Simulation summary

r2SCAN run on zinc-blende GaP (F-43m), interstitial Ag finished: shortest Ag–P separation, defect charge +1 = 2.45 Å, shortest Ag–P separation, defect charge -1 = 2.30 Å
LDA on r2SCAN+rVV10 geometries run on a shorted capacitor of tetragonal (P4mm) PbZr0.5Ti0.5O3 (001) between TiN(001) electrodes, 16 cation planes thick, ending in (Zr,Ti)O2 below and PbO above, ordered alloy, rock-salt TiN strained to fit the film, abrupt single-domain model, polarized toward the top interface (remark: not checked against measurements; the electrode is strained by up to 5.5%; sensitive to spin; a band edge may be pinned at the Fermi level) finished: electric field in the film perpendicular to the interfaces (positive in the polarisation direction) = -0.1 MV/cm
r2SCAN+rVV10 run on silanol-terminated SiO₂(101) in the α-cristobalite structure, αOH = 4.9 OH/nm² (single silanols only), reaction O-Ni(acac)* + N2H4 → O-Ni(NHNH2)* + Hacac (co-reactant's ligand exchange; following O-H* + Ni(acac)2 → O-Ni(acac)* + Hacac; the grafted Ni is bonded to one O and one OH of the surface), 1.63 nm² simulation cell (remark: this method missed its lab check on barriers; a spin crossing wasn't calculated) finished: surface reaction barrier from the adsorbed reactant, E_act = 1.28 eV, transition-state energy relative to the separated reactants = -0.06 eV, ΔE‡_rev (referenced to an intermediate) = 0.05 eV, Ea,overall incl. desorption (largest energy increase from any state to a later one) = 2.62 eV
PBEsol ΔSCF on r2SCAN geometries run on GaAs, Ga–N defect pair (Ga_As–N_As), charge -2, atom: N with 4 Ga at 2.03 to 2.12 Å, part of the defect (remark: such values missed their lab check; one k-point can split like atoms by about 0.3 eV; less sure, as charge may have moved towards the hole) finished: N 1s core-level shift with respect to N_As in the 0 charge state = -0.56 eV
r2SCAN on r2SCAN+rVV10 geometries run on fluorinated m-HfO₂(1̄11) at a coverage of 18.3 F atoms nm⁻², N atom (bonded to 2 N, and to Hf of the surface) of intact adsorbed benzotriazole, surface coverage 0.76 nm⁻² (remark: the surface is metastable, as it has a lower form; a bond of the surface opens) finished: Q_Bader of N (ground state) = -0.12 e, Q_Bader of N (final state, incl. core-hole charge) = -0.42 e, change in adsorbate Bader electron population from the ground state to the core-hole state (overestimates electron transfer) = 0.16
HSE06 on r2SCAN geometries run on amorphous oxide with a metal composition of In:Ga:Zn = 2:1:1, In atom (bonded to 6 O at 2.03 to 2.42 Å), pristine, quenched model 8 (remark: such values missed their lab check, which had only other elements; a learned potential made the glass; the sign means little, as η is near 1) finished: ¹¹⁵In nuclear quadrupole coupling constant (C_Q) = -363 MHz
PBEsol on HSE06 geometries run on hexagonal BN, Mg–Mg defect pair (Mg_B–Mg_B), at the measured lattice, charge -1, spin 1/2, about C1 symmetry, nucleus: N with 3 B at 1.42 to 1.47 Å, 2.45 Å from the atom with the most spin (remark: this charge is never the stable one) finished: a_iso(¹⁴N) = 7.37 MHz, axial part b of the ¹⁴N hyperfine interaction (A∥ = a_iso + 2b) = 2.11 MHz, e²Qq/h (¹⁴N) = 0.39 MHz, atomic spin population (Voronoi partitioning) = 0.031 electrons
harmonic transition-state theory on optB88-vdW//rev-vdW-DF2 run on the reaction Ru(cymene)* → Ru(cyclo[C(CH(CH2)(CH3))CHCHC(CH3)CHCH])* + H* on Ru(10-15), cymene: p-cymene (remark: the same calculation in rev-vdW-DF2 missed its lab check on barriers; an adsorbate's ring lies on the surface, and has nearly left its metal) finished: log₁₀ of the forward rate constant kf (s⁻¹) at 200 °C = 9.5, log₁₀ of the forward rate constant kf (s⁻¹) at 300 °C = 10.1, log₁₀ of the forward rate constant kf (s⁻¹) at 400 °C = 10.6
HSE06 on r2SCAN geometries run on amorphous In-Ga oxide (In:Ga = 1:1), In atom (bonded to 5 O at 2.06 to 2.29 Å), defect-free, quenched sample 8 (remark: such values missed their lab check, which had only other elements; a learned potential made the glass) finished: ¹¹⁵In nuclear quadrupole coupling constant (C_Q) = -166 MHz
HSE06 run on Si, Au–Mn defect pair (Au_Si–Mnᵢ), charge 0, spin 2, about Cs symmetry, nucleus: Si with 4 Si at 2.33 to 2.36 Å, 4.83 Å from the atom with the most spin, mean of 2 alike (remark: sensitive to the k-mesh; the isotropic part lacks core polarization) finished: ²⁹Si principal hyperfine coupling constant (smallest in magnitude) = -5.89 MHz, middle principal silicon-29 HFC value by magnitude = -5.94 MHz, ²⁹Si HF tensor principal value Aii (largest in magnitude) = -7.40 MHz
rev-vdW-DF2 run on surface scission of the Al–CH₃CH(CH₂)CH₃ bond, Al(CH₃CH(CH₂)CH₃)* → Al* + CH₃CH(CH₂)CH₃*, on RuAl(110) with mixed Al/Ru termination (remark: this method missed its lab check) finished: activation barrier relative to the adsorbed reactant = 0.85 eV
r2SCAN+rVV10 run on F2 adsorbed on fluorinated rutile TiO2(110), with 5.2 terminal F and 5.2 bridging F per nm², coverage 0.87 per nm², intact (remark: the surface is metastable, as it has a lower form; at best metastable, as a reacted form is lower in r2SCAN+rVV10) finished: net Bader charge of the adsorbate = 0.00 e, adsorbate-induced shift of the vacuum level = -0.02 eV
r2SCAN+rVV10//rev-vdW-DF2 run on reaction TiO(CH3CH(CH3)O)3* → Ti(CH3CH(CH3)O)3* + O* on N/Ti-terminated TiN(100) (remark: this method puts whole depositions too far uphill) finished: reaction energy at infinite separation of the adsorbed species = 2.12 eV
HSE06 on r2SCAN+rVV10 geometries run on polar orthorhombic (Pca21) ZrO2 with La on 6.25% of the cation sites and Mo on 3.12% of the cation sites, stress-free, one quasi-random Zr29La2MoO64 cell (remark: not checked against measurements) finished: computed Eg (counting any defect levels) = 3.25 eV
HSE06 (relaxed in HSE06) run on interstitial H in amorphous In-Si oxide (In:Si = 5:1) (remark: a learned potential made the glass; probably too shallow; leaves out levels buried in the valence band) finished: σ of the occupied KS level of H over sites, charge -1 = 0.21 eV
RPBE//r2SCAN+rVV10 run on clean InP(001)-2×4 with mixed dimers, reaction Bi(CH3)3(g) → Bi(CH3)2* + CH3* (dissociative adsorption; Bi(CH3)2 goes to the In atom and CH3 to the P atom) at the two atoms of one dimer (bare In and bare P), computational cell spanning 2.77 nm^2 (remark: r2SCAN+rVV10 missed its lab check on barriers) finished: E(TS) − E(adsorbed reactants) = 2.06 eV, transition-state energy relative to the separated reactants = 1.97 eV, reverse activation barrier Ea,r = 2.71 eV